GGA-PBEsol run on RbSr2TaO5 (space group Immm) finished: shear modulus (Hill average) = 53.89 GPa, Young's modulus (Hill average) = 138.0 GPa, Poisson's ratio (Hill average) = 0.280, longitudinal speed of sound in a polycrystal = 5.388 km/s, transverse speed of sound in a polycrystal = 2.977 km/s
MACE-MPA-0 (machine-learned potential) run on TiPtIn (space group P-62m) finished: shear modulus (Hill average) = 40.68 GPa, Young's modulus (Hill average) = 111.4 GPa, elastic constant C11 = 226.2 GPa, elastic constant C12 = 143.0 GPa, elastic constant C13 = 117.3 GPa, elastic constant C33 = 138.8 GPa
GGA-PBEsol run on WO3 (space group P4/nmm) finished: shear modulus (Hill average) = 99.07 GPa, Young's modulus (Hill average) = 252.0 GPa, elastic constant C11 = 349.3 GPa, elastic constant C12 = 205.2 GPa, elastic constant C13 = 99.84 GPa, elastic constant C33 = 230.4 GPa
SevenNet-0 (machine-learned potential) run on Zn2CuAg (space group Imma) finished: shear modulus (Hill average) = 13.16 GPa, Young's modulus (Hill average) = 37.72 GPa, highest zone-centre vibration of the computed cell = 199.4 cm⁻¹, Poisson's ratio (Hill average) = 0.433, longitudinal speed of sound in a polycrystal = 3.623 km/s, transverse speed of sound in a polycrystal = 1.248 km/s
MACE-MPA-0 (machine-learned potential) run on TiMo2Ga2 (space group P4/mbm) finished: shear modulus (Hill average) = 82.87 GPa, Young's modulus (Hill average) = 217.8 GPa, elastic constant C11 = 266.7 GPa, elastic constant C12 = 144.4 GPa, elastic constant C13 = 161.5 GPa, elastic constant C33 = 294.6 GPa
HSE run on Cd2Si2SbAs3 (space group C2) finished: shear modulus (Hill average) = 32.99 GPa, Young's modulus (Hill average) = 84.44 GPa, energy of mixing from CdSiAs2 and CdSiSb2 in the I-42d structure = 15.85 meV/atom, Poisson's ratio (Hill average) = 0.280, longitudinal speed of sound in a polycrystal = 4.587 km/s, transverse speed of sound in a polycrystal = 2.536 km/s
PET-OMat-S (machine-learned potential) run on Pd4Pt5 (space group I4/mmm) finished: shear modulus (Hill average) = 42.67 GPa, Young's modulus (Hill average) = 119.8 GPa, elastic constant C11 = 283.8 GPa, elastic constant C12 = 146.1 GPa, elastic constant C13 = 193.0 GPa, elastic constant C33 = 237.3 GPa
PET-MAD-S 1.6 (machine-learned potential) run on Cd4ZnSeTe4 (space group Cm) finished: shear modulus (Hill average) = 15.12 GPa, Young's modulus (Hill average) = 40.39 GPa, Poisson's ratio (Hill average) = 0.336, longitudinal speed of sound in a polycrystal = 3.285 km/s, transverse speed of sound in a polycrystal = 1.635 km/s, elastic Debye temperature = 171.3 K
PET-OMat-S (machine-learned potential) run on RhNiSi4 (space group R-3m) finished: shear modulus (Hill average) = 29.41 GPa, Young's modulus (Hill average) = 82.91 GPa, elastic constant C11 = 190.9 GPa, elastic constant C12 = 121.6 GPa, elastic constant C13 = 140.5 GPa, elastic constant C33 = 189.1 GPa
r²SCAN run on MgCu2SiS2TeSe (space group Cm) finished: shear modulus (Hill average) = 27.72 GPa, Young's modulus (Hill average) = 73.04 GPa, energy of mixing from MgCu2SiS2Se2 and MgCu2SiS2Te2 in the Fmm2 structure = 3.522 meV/atom, Poisson's ratio (Hill average) = 0.318, longitudinal speed of sound in a polycrystal = 4.873 km/s, transverse speed of sound in a polycrystal = 2.520 km/s
rVV10 run on Zr2Pt3Se10 (space group C2/m) finished: shear modulus (Hill average) = 18.34 GPa, Young's modulus (Hill average) = 47.32 GPa, Poisson's ratio (Hill average) = 0.290
SevenNet-l3i5 (machine-learned potential) run on NbIr5Ga4 (space group P4/mmm) finished: shear modulus (Hill average) = 41.52 GPa, Young's modulus (Hill average) = 117.5 GPa, elastic constant C11 = 314.6 GPa, elastic constant C12 = 194.6 GPa, elastic constant C13 = 190.7 GPa, elastic constant C33 = 299.9 GPa
HISS run on Zn3Al4Ga (space group R-3m) (remark: doubtful: the k-mesh, or the interpolation on it, may be too coarse) finished: shear modulus (Hill average) = 49.69 GPa, Young's modulus (Hill average) = 123.9 GPa, elastic constant C11 = 145.5 GPa, elastic constant C12 = 38.35 GPa, elastic constant C13 = 58.83 GPa, elastic constant C33 = 131.2 GPa
HSE run on Al2B4AsP3Sb2 (space group Cm) finished: shear modulus (Hill average) = 80.94 GPa, Young's modulus (Hill average) = 194.6 GPa, energy of mixing from AlB2P2Sb and AlB2As2Sb in the P3m1 structure = -24.87 meV/atom, Poisson's ratio (Hill average) = 0.202, Vickers hardness (empirical estimate) = 12.22 GPa, longitudinal speed of sound in a polycrystal = 7.238 km/s
GGA-PBEsol run on W3Si5Ge (space group C2) finished: shear modulus (Hill average) = 147.9 GPa, Young's modulus (Hill average) = 364.6 GPa, highest zone-centre vibration of the computed cell = 415.3 cm⁻¹, energy of mixing from WSi2 and WGe2 in the P6222 structure = 15.12 meV/atom, Poisson's ratio (Hill average) = 0.233, longitudinal speed of sound in a polycrystal = 6.402 km/s
r²SCAN run on cobalt tellurite (CoTeO3) (space group Pnma) (remark: not the ground state) finished: shear modulus (Hill average) = 53.23 GPa, Young's modulus (Hill average) = 135.6 GPa, largest spin moment on one atom = 2.634 μB, Poisson's ratio (Hill average) = 0.273, longitudinal speed of sound in a polycrystal = 5.132 km/s, transverse speed of sound in a polycrystal = 2.867 km/s
PET-OMat-S (machine-learned potential) run on Co4Al2Si3Ge (space group Cm) finished: shear modulus (Hill average) = 82.20 GPa, Young's modulus (Hill average) = 210.7 GPa, highest zone-centre vibration of the computed cell = 425.8 cm⁻¹, energy of mixing from Co2AlSi2 and Co2AlGe2 in the P-3m1 structure = 7.720 meV/atom, Poisson's ratio (Hill average) = 0.282, longitudinal speed of sound in a polycrystal = 6.821 km/s
SevenNet-0 (machine-learned potential) run on LuY2Co9 (space group R-3m) finished: shear modulus (Hill average) = 31.28 GPa, Young's modulus (Hill average) = 85.77 GPa, elastic constant C11 = 152.5 GPa, elastic constant C12 = 98.60 GPa, elastic constant C13 = 81.14 GPa, elastic constant C33 = 171.3 GPa
r²SCAN run on MgAlGaSe2Te2 (space group C2) finished: shear modulus (Hill average) = 18.66 GPa, Young's modulus (Hill average) = 47.35 GPa, energy of mixing from MgGa2Se2Te2 and MgAl2Se2Te2 in the C2 structure = 0.856 meV/atom, Poisson's ratio (Hill average) = 0.269, longitudinal speed of sound in a polycrystal = 3.685 km/s, transverse speed of sound in a polycrystal = 2.072 km/s
PET-OMat-S (machine-learned potential) run on Mg2LaCd3 (space group Amm2) finished: shear modulus (Hill average) = 11.18 GPa, Young's modulus (Hill average) = 30.68 GPa, highest zone-centre vibration of the computed cell = 202.4 cm⁻¹, Poisson's ratio (Hill average) = 0.372, longitudinal speed of sound in a polycrystal = 3.091 km/s, transverse speed of sound in a polycrystal = 1.396 km/s
GGA-PBEsol run on In3GaTeS3 (space group Pm) finished: shear modulus (Hill average) = 21.55 GPa, Young's modulus (Hill average) = 53.54 GPa, Poisson's ratio (Hill average) = 0.242
r²SCAN run on zincblende scandium nitride finished: shear modulus (Hill average) = 48.10 GPa, Young's modulus (Hill average) = 130.3 GPa, elastic constant C11 = 182.3 GPa, elastic constant C12 = 133.4 GPa, elastic constant C44 = 75.45 GPa, Poisson's ratio (Hill average) = 0.355
r²SCAN+D3(BJ) run on InGaGe2Te6 (space group P312) finished: shear modulus (Hill average) = 14.90 GPa, Young's modulus (Hill average) = 37.76 GPa, energy of mixing from InGeTe3 and GaGeTe3 in the P-31m structure = 2.114 meV/atom, Poisson's ratio (Hill average) = 0.268
PET-OMat-S (machine-learned potential) run on Zr6MnPb2 (space group P-62m) finished: shear modulus (Hill average) = 47.08 GPa, Young's modulus (Hill average) = 121.2 GPa, elastic constant C11 = 155.5 GPa, elastic constant C12 = 61.40 GPa, elastic constant C13 = 74.63 GPa, elastic constant C33 = 123.2 GPa
PET-OMat-S (machine-learned potential) run on Mg3PdGa2Al3 (space group P-62m) finished: shear modulus (Hill average) = 20.91 GPa, Young's modulus (Hill average) = 56.86 GPa, elastic constant C11 = 96.03 GPa, elastic constant C12 = 49.54 GPa, elastic constant C13 = 59.60 GPa, elastic constant C33 = 77.66 GPa
EAM (force field) run on Ni2Cu3Al3 (space group P-62m) finished: shear modulus (Hill average) = 16.98 GPa, Young's modulus (Hill average) = 47.89 GPa, elastic constant C11 = 99.30 GPa, elastic constant C12 = 88.04 GPa, elastic constant C13 = 73.51 GPa, elastic constant C33 = 133.2 GPa
PET-OMat-S (machine-learned potential) run on Ru5Co7 (space group P-6m2) finished: shear modulus (Hill average) = 119.6 GPa, Young's modulus (Hill average) = 303.0 GPa, elastic constant C11 = 397.6 GPa, elastic constant C12 = 146.6 GPa, elastic constant C13 = 117.8 GPa, elastic constant C33 = 392.2 GPa
SevenNet-0 (machine-learned potential) run on SrCa5Sn10 (space group Amm2) finished: shear modulus (Hill average) = 5.44 GPa, Young's modulus (Hill average) = 15.41 GPa, highest zone-centre vibration of the computed cell = 135.1 cm⁻¹, energy of mixing from Sr3Sn5 and Ca3Sn5 in the Cmcm structure = 6.367 meV/atom, Poisson's ratio (Hill average) = 0.417, longitudinal speed of sound in a polycrystal = 2.707 km/s
SevenNet-l3i5 (machine-learned potential) run on NaInAs (space group P-1) finished: shear modulus (Hill average) = 9.29 GPa, Young's modulus (Hill average) = 24.60 GPa, Poisson's ratio (Hill average) = 0.323, longitudinal speed of sound in a polycrystal = 2.926 km/s, transverse speed of sound in a polycrystal = 1.495 km/s, elastic Debye temperature = 163.6 K
PET-MAD-S 1.6+D3(BJ) (machine-learned potential) run on gallium vanadate (GaVO4) (space group C2/m) finished: shear modulus (Hill average) = 63.02 GPa, Young's modulus (Hill average) = 166.8 GPa, Poisson's ratio (Hill average) = 0.323, longitudinal speed of sound in a polycrystal = 7.291 km/s, transverse speed of sound in a polycrystal = 3.727 km/s, elastic Debye temperature = 554.5 K
MACE-MPA-0 (machine-learned potential) run on BeHgZn3Te5 (space group Imm2) finished: shear modulus (Hill average) = 20.68 GPa, Young's modulus (Hill average) = 54.18 GPa, Poisson's ratio (Hill average) = 0.310, longitudinal speed of sound in a polycrystal = 3.582 km/s, transverse speed of sound in a polycrystal = 1.879 km/s, elastic Debye temperature = 202.3 K
PET-OMat-S (machine-learned potential) run on NiAuSn8Sb10 (space group Cmmm) finished: shear modulus (Hill average) = 15.49 GPa, Young's modulus (Hill average) = 42.22 GPa, highest zone-centre vibration of the computed cell = 233.7 cm⁻¹, Poisson's ratio (Hill average) = 0.363, longitudinal speed of sound in a polycrystal = 3.162 km/s, transverse speed of sound in a polycrystal = 1.466 km/s